hydrogen at an interstitial site near the junction of orthorhombic-phase HfO$_{2}$(100) and amorphous SiO$_{2}$, orthorhombic HfO$_{2}$, 4.0 Å from interface 2, O CN = 1 at q = +1, Hf CN = 3 at q = -2 by DFT-HSE06 (remark: one site in one model; a metastable level; the H stays a proton, with its electrons on the stack's own atoms; this method missed its lab check; includes rebonding) => vertical level for charge -1 → 0 above the VBM of orthorhombic HfO$_{2}$ 0.52 eV, reorganisation energy released in charge state 0 after vertical charge transition from -1 1.83 eV, mass-weighted atomic displacement on charge capture or emission, ΔQ (0/-1) 6.8 amu^½ Å